monoclinic ZrO2 (P21/c), Hf on Zr's site next to Y on Zr's site, charge +1, spin 1, about C1 symmetry, nucleus: O with 2 Zr at 2.18 to 2.20 Å and 1 Y at 2.37 Å, with the most spin
functional: r2SCAN on HSE06 geometries
quadrupole coupling eQVzz/h of ¹⁷O: -12.6 MHz
net spin on the atom (in its Voronoi cell): 0.712 electrons

baddeleyite-type hafnium dioxide, Ti at the Hf position neighboring interstitial N, charge 0, spin 1/2, about C1 symmetry, nucleus: O with 1 Ti at 2.04 Å and 2 Hf at 2.04 Å, 2.61 Å from the atom with the most spin
functional: r2SCAN on HSE06 geometries
remark: this charge is never the stable one; the sign means little, as η is near 1
quadrupole coupling eQVzz/h of ¹⁷O: -1.24 MHz

quartz (silicon dioxide) (P3$_{2}$21, No. 154), Mg at the Si position neighboring S at the O position, charge +1, spin 1/2, about C1 symmetry, nucleus: O with 1 Si at 1.59 Å and 1 Mg at 1.86 Å, 2.53 Å from the atom with the most spin
functional: r2SCAN on HSE06 geometries
remark: this charge is never the stable one
quadrupole coupling eQVzz/h of ¹⁷O: 2.49 MHz
net spin on the atom (in its Voronoi cell): 0.135 electrons

hafnon (hafnium orthosilicate), La at the Hf position neighboring La at the Hf position, charge -1, spin 1/2, about C2h symmetry, nucleus: O with 1 Si at 1.61 Å, 1 Hf at 2.16 Å and 1 La at 2.27 Å, 4.18 Å from the atom with the most spin, mean of 2 alike
functional: PBEsol on HSE06 geometries
remark: the sign means little, as η is near 1
quadrupole coupling eQVzz/h of ¹⁷O: -2.32 MHz